Computed values

Formula  Symmetry  System  Theory  Remark  Result
hexagonal boron nitride  -  complex formed by a C atom occupying a B lattice site and the B vacancy, experimental lattice parameters, charge state 0, Cs symmetry  DFT (r2SCAN)  -  bond length C-N (the shortest at the defect) 1.302 Å; net spin moment 2 μB
(2×1)-reconstructed Si(100) surface with each dimer atom capped by a single H  -  etch step (*Si)2(*SiH)Si(OCH3) + HCl(g) → (*Si)2SiCl(OCH3) + *SiH2 (HCl breaking the Si-Si dimer bond), 1.18 nm² slab model  rev-vdW-DF2//r²SCAN+rVV10  not checked against measurements  adsorption energy before reaction (negative if bound) -0.37 eV; reaction energy (from the separated reactants to the product) -0.94 eV
nitrogen vacancy near the Al2O3/GaN(0001) interface  -  Ga-face GaN(0001)/Al2O3, interface no. 1, 4.1 Å on the GaN side  HISS  one site in one model; shallow levels aren't counted  stable charge with the Fermi level at the VBM of GaN 3 e; stable charge with the Fermi level at the CBM of GaN -1 e
amorphous In-Ga-Zn oxide (In:Ga:Zn = 1:3:2)  -  O atom (bonded to 2 Ga and 2 Zn; to 2 Ga and 1 Zn without the defect; 3.88 Å from the defect) at interstitial H (charge +1; as a hydroxyl; nearest metals Ga at 2.3 Å, Zn at 2.4 Å, Zn at 2.5 Å, Zn at 2.7 Å and Ga at 2.9 Å)  DFT (r2SCAN)  such values missed their lab check; a learned potential made the glass; includes a lasting rearrangement of the glass  quadrupole coupling C_Q of ¹⁷O 2.20 MHz; field-gradient asymmetry η 0.42
an O vacancy near the interface of amorphous HfO2 on monolayer WSe2  -  2.0 Å into the amorphous HfO2 from interface 1, at a site bonded to 3 Hf, Fermi level at the VBM of monolayer WSe2, against O2 molecules  HSE06+D3(BJ)  one site in one model; the defect moves or rebonds away from this site; includes a wider rearrangement of the stack; a lower structure may be missing; not checked against measurements  formation energy (charge +2) 3.02 eV
O-site F in amorphous In-Zn mixed oxide ([In]:[Zn] = 2:1)  -  O site with d(O–Zn) = 1.98 Å and d(O–In) = 2.12, 2.12, 2.59 Å in the defect-free cell  HISS  a learned potential made the glass; not checked against measurements; one site in one model  Fermi level, counted upwards from the conduction band minimum, at which the ion takes two electrons and parts into a neutral O vacancy and a distant ion (charge +1) 1.14 eV
amorphous In-Ga-Zn oxide (In:Ga:Zn = 3:2:1)  -  Zn atom (bonded to 5 O; 3.13 Å from the defect) at interstitial H (charge -1; as H on metal; nearest metals In at 1.8 Å, Zn at 2.1 Å, Ga at 2.7 Å, Zn at 3.1 Å and Ga at 3.5 Å)  DFT (r2SCAN)  not checked against measurements; a learned potential made the glass; usually not the lowest form at this charge; without the cell's charged background, about 0.2 eV higher per unit of positive charge; with the core hole its sign may differ  initial-state Zn 1s binding-energy shift (relative to its element's mean in the defect-free film) -0.31 eV; initial-state Zn 1s binding-energy shift (relative to the same atom without the defect) -0.09 eV
a single Zr adatom at a B step (with a triangular microfacet) of Ir(111)  -  -  transition-state theory on PBEsol with r²SCAN+rVV10's prefactor  the same calculation in r2SCAN+rVV10 missed its lab check on barriers  rate per path of descending the step by a hop (25 °C) 0.069 s⁻¹; rate per path of descending the step by a hop (100 °C) 36 s⁻¹; rate per path of descending the step by a hop (250 °C) 45000 s⁻¹; rate per path of descending the step by a hop (400 °C) 2.3e+06 s⁻¹
GaAs (110) face with all top gallium sites singly occupied by OH and all top arsenic sites singly occupied by hydrogen  -  Si atom (in SiH3; bonded to 3 H, and to O of the surface) of the adsorbed product of the step O-H* + SiH3(NiPr2) → O-SiH3* + HNiPr2, adsorbed at a surface density of 0.74 × 10¹⁴ per cm²  r²SCAN+rVV10  the surface is metastable, as it has a lower form; the product may have lower forms  shortest bond length Si-H 1.48 Å; longest bond length Si-H 1.50 Å; bond length Si-O (to the surface) 1.62 Å; height above the adsorbate-free surface's top heavy atom 1.5 Å
CH3CH(CH3)OH(ads) → CH3CH(CH3)O(ads) + H(ads) on Ru(0001) with 1.3 nm⁻² of preadsorbed 2,4-dimethylpentadienyl  -  1.59 nm² cell, dmpd: 2,4-dimethylpentadienyl  RPBE//rev-vdW-DF2  any barrier to entering the layer is left out  energy of the transition state relative to the gas-phase reactant 0.89 eV
GaN in the NaCl (B1) structure containing 4.17% strontium and 4.17% tin on the metal sites  -  no applied stress, one SQS realization with cell contents Ga44Sr2Sn2N48  r²SCAN+rVV10  -  effective coordination number of Ga 5.7; mean bond length of Ga 2.111 Å; effective coordination number of Sn 6.0; mean bond length of Sn 2.173 Å; effective coordination number of Sr 6.0; mean bond length of Sr 2.389 Å
wurtzite AlN  P63mc  Be on Al's site next to Sc on Al's site, charge -1  DFT (r2SCAN)  -  Bader charge of N (one atom 1.2 Å from the defect's centre) -2.23 e; Bader charge of N (one atom 1.9 Å from the defect's centre) -2.38 e; Bader charge of N (mean over 2 atoms 2.7 Å from the defect's centre) -2.26 e; Bader charge of Al (mean over 4 atoms 2.7 Å from the defect's centre) 2.40 e; Bader charge of N (mean over 2 atoms 2.9 Å from the defect's centre) -2.40 e; Bader charge of N (one atom 3.4 Å from the defect's centre) -2.28 e
cubic aluminum (Al)  No. 225  random distribution of Zr on the Al sublattice, defect-to-lattice-site ratio 2.9:100  DFT (PBEsol)  -  density 2.92 g/cm³; volume change from the perfect crystal with as many sites (uncertain by 0.5 points or more) 1.1 %
α-Al2O3  R-3c  vacancy of O next to a vacancy of O, net spin 1 μB at charge -1 and 0 μB at charge -2  DD-r²SCAN  such values missed their lab check  vertical emission energy if radiative (electron capture at charge -1) 0.16 eV; vertical photoionization energy (electron release from charge -2) 2.61 eV; vertical emission energy if radiative (hole capture at charge -2) 7.54 eV; vertical photoionization energy (hole release from charge -1) 9.99 eV
gaseous Hf(tBu)Cl3  -  name: (tert-butyl)trichlorohafnium  G0W0@ωB97X-D3(BJ)//ωB97X-D3(BJ)  not checked against measurements  binding energy of occupied level 13 (counted from the highest, with levels of like energy grouped) 24.6 eV; binding energy of occupied level 14 (counted from the highest, with levels of like energy grouped) 25.1 eV; binding energy of occupied level 15 (counted from the highest, with levels of like energy grouped) 25.1 eV
hydroxylated (001) surface of anatase TiO2 with 4.7 terminal OH groups per nm²  -  O atom (in HO2; bonded to H and O, and to Ti of the surface; donating an H bond to O) of the adsorbed product of the step OH* + H2O2 → OOH* + H2O, adsorbed at a surface density of 0.78 × 10¹⁴ per cm²  r²SCAN on r²SCAN+rVV10 geometries  the real surface's full reconstruction is left out; the product may have lower forms; less sure, as electrons probably drifted into a level that the hole pulls down  Bader charge of O (with the core hole, counting its charge) -0.44 e; adsorbate's gain of Bader electrons with the core hole (which overstates the charge transfer) 0.42